DFT results

## adatom of aluminum on the Al-terminated (101) facet of the I4/mmm phase of Al4Ca, ideal cut, lowest-energy termination
PBEsol + transition-state theory with r2SCAN vibrations results
remark: the same calculation in r2SCAN missed its lab check on pure metals' adatoms; this ideal face wouldn't be stable in equilibrium
log10 of the defect's own diffusion coefficient in cm²/s at 300 °C (along [010]): -4.9

## barium–tantalum neutral-atom pair in isolation, lowest electronic state found, relative to the separate atoms
scalar-relativistic Hartree-Fock results
remark: not checked against measurements
interaction energy (0.4 Å apart): 8608.4 eV
interaction energy (0.45 Å apart): 5949.8 eV
interaction energy (0.5 Å apart): 4258.9 eV
interaction energy (0.6 Å apart): 2341.3 eV
interaction energy (0.7 Å apart): 1347.4 eV
interaction energy (0.8 Å apart): 806.6 eV

## Si(001)-2×1 with H background coverage around the reaction site and one Ga atom just beneath that site, reaction Cl* + H* → HCl(g) (recombinative desorption) at the two atoms of one dimer (Si-Cl and Si-H), 2.36 nm² cell
r2SCAN+rVV10 results
Cl-H distance at the transition state (a bond that the reaction forms): 1.45 Å
Si-H distance at the transition state (a bond that the reaction breaks): 2.03 Å
Si-Cl distance at the transition state (a bond that the reaction breaks): 2.47 Å
lower bound on the transition state's imaginary frequency: 463 cm-1

## Sb-for-Ga substitution in a freestanding monolayer of GaSe
rev-vdW-DF2 results
remark: such values missed their lab check
transition level above valence band (0/-1): 1.93 eV
transition level below conduction band (0/-1): -0.06 eV
transition level relative to the vacuum level (0/-1): -4.09 eV
transition level above valence band (-1/-2): 2.59 eV
transition level below conduction band (-1/-2): -0.72 eV
transition level relative to the vacuum level (-1/-2): -3.43 eV

## 2×1-reconstructed Si(001), otherwise H-terminated, reaction Si2H5* + H* → SiH2* + SiH4(g) (elimination from an adsorbed fragment; the group's SiH3 leaves with the other site's H) at neighbouring atoms of two dimers in one row (Ge-Si2H5 and Ge-H), 2.36 nm² cell
HSE06-D3(BJ)//r2SCAN+rVV10 with a ωB97M-V cluster correction results
remark: not checked against measurements
reaction energy (to the separated products): 1.09 eV
reaction energy (to the adsorbed products, before desorption): 0.78 eV
desorption energy of the gaseous product: 0.31 eV

## an isolated pair of neutral Nb and Sb atoms, lowest electronic state found, relative to the separate atoms
scalar-relativistic ωB97M-V results
remark: not checked against measurements
interaction energy (0.8 Å apart): 603.3 eV
interaction energy (0.9 Å apart): 375.4 eV
interaction energy (1 Å apart): 243.9 eV
interaction energy (1.1 Å apart): 162.6 eV
interaction energy (1.2 Å apart): 109.7 eV
interaction energy (1.3 Å apart): 74.30 eV

## V_O + 2 F near the a-SiO2/a-InGaZnO4 interface, 1.2 Å into the amorphous InGaZnO4 from interface 2
r2SCAN meta-GGA results
remark: one site in one model; not checked against measurements
binding energy (positive if bound) relative to 2 separate atoms of interstitial F 5.1 Å into the amorphous InGaZnO4 (Fermi level at the CBM of amorphous InGaZnO4): 2.59 eV

## fluorosilicate glass (SiOF) with 7% F (modelled as Si36F8O68), reaction Si-O + H2 → Si-H + H-O of one molecule with one Si-O bond, at one 1.63 Å bond picked for a low product, with the attacked Si bonded to 4 O, and the leaving O to 2 Si at an angle of 123° to the bond, in the product
r2SCAN+rVV10 results
remark: the glass is a bond-switching model
Bader charge of the attacked Si: 3.12 e
Bader charge of the leaving O: -1.48 e
Bader charge of the molecule's attacking H: -0.64 e
Bader charge of the transferred H: 0.66 e

## In2O3 in the amorphous phase, In atom (bonded to 5 O at 2.11 to 2.17 Å), defect-free, quenched sample 4
r2SCAN with semicore states results
remark: such values missed their lab check, which had only other elements; a learned potential made the glass
quadrupole coupling C_Q of ¹¹⁵In: 314 MHz

## a free-standing (001) film of 6 cation layers cut from θ (C2/m) Al2O3, indexed on a 11.8 × 2.9 × 5.6 Å cell, 2×1 cell, with 1 × (O replaced by 2 F) on each face per 34 Å² cell
LDA on r2SCAN+rVV10 geometries results
remark: not checked against measurements
surface energy (mean of both faces, relative to the crystal and free HF and H2O at 0 K): 0.85 J/m2
energy relative to the bulk α (corundum, R-3c) phase and free HF and H2O at 0 K: 279.7 meV per cation
energy of the crystal that it was cut from relative to the bulk α (corundum, R-3c) phase: 127.8 meV per cation
energy change from the bare film (per O replaced by 2 F, taking up HF and giving off H2O, negative if favorable): -3.809 eV
magnitude of the difference between its faces' vacuum levels: 0.00 eV

## a 2-atom Pd cluster on W(110), lowest form found, unreacted with the surface
RPBE results
remark: the same calculation in r2SCAN+rVV10 missed its lab check
binding energy per atom against isolated adatoms (positive if bound): 0.01 eV
energy to detach one atom as an isolated adatom: 0.01 eV
binding energy per atom against free atoms (positive if bound): 3.98 eV

## beta-Si3N4, Mg–P defect pair (Mg_Si–P_Si), charge 0, C1 symmetry
HSE06 at r2SCAN's lattice results
bond length P-N (the shortest at the defect): 1.566 Å